Calculated properties

Crystal  Space group  System  Method  Result
Ag12NiIn3  P4/mmm  +1.2% uniaxial strain along [001]  r2SCAN  electronic DOS in a window of about ±0.4 eV centered on the Fermi energy 0.342 states/eV per atom; strain energy E$_{s}$ 0.296 meV/atom; uniaxial stress (tension positive) 0.549 GPa
CoPt$_{3}$Al$_{12}$  P4/mmm  -2.25% biaxial strain in the (001) plane  LDA  electronic DOS in a window of about ±0.4 eV centered on the Fermi energy 0.406 states/eV per atom